Compound	Symmetry	Theory	Result
NbWO4	#65	LAK	DOS near EF (about ±0.2 eV) 0.485 states/eV per atom
InScSe2	#140	DFT-PBEsol	computed smallest valence-to-conduction band gap at the same k-point 0.395 eV